Simulation summary

## N24ReTa3W12 in No. 162
r2SCAN results
enthalpy of formation: -0.68 eV per atom